Q: What does GGA-PBEsol give for Ni2Co3RuSi4 (space group P2/m) (remark: doubtful: the cell and its end members may not have kept one structure)?
A: The ΔE_mix vs. Pmma NiCo2Si2 and Pmma NiRu2Si2 is 3.225 meV/atom.